Computed values

crystal  symmetry  case  method  remark  result
AuCd-type NbPt  -  uniaxial strain ε = -1.6% along [001]  DFT (r2SCAN)  -  wavenumber of the lowest-lying optical phonon at the Brillouin zone centre (negative if imaginary) 77.64 cm-1
Y₂Mn₃RuSi₄  C222  -  HISS  doubtful  mean atomic volume 17.3 Å3/atom
TaTi2SiC4  P3m1  -  DFT (PBEsol)  -  mean atomic volume 12.5 Å3/atom
Sc₂In₂C  R3̄m  -  hybrid DFT (HSE06)  -  DOS near E_F (about ±0.2 eV) 0.317 states/eV per atom
germanium disulphide  Fdd2  uniaxial strain ε = -0.8% along [010]  PET-OMAD-S (machine-learned potential)  -  strain energy 0.293 meV per atom; longitudinal stress in uniaxial tension (+) or compression (−) -0.398 GPa
CaAgTeCl  R-3m  -  r2SCAN+D3(BJ)  without LO-TO splitting  highest optical phonon frequency at Γ 225 cm-1
infinite-layer CaCuO₂  -  uniaxial strain ε = +0.75% along [110]  WC  -  DOS near E_F (about ±0.2 eV) 0.178 states/eV per atom; average v_F 6.631 10⁵ m/s
La₂TiInO₆  R3̄  -  hybrid DFT (HSE06)  -  net magnetic moment μ 0.10 μB/atom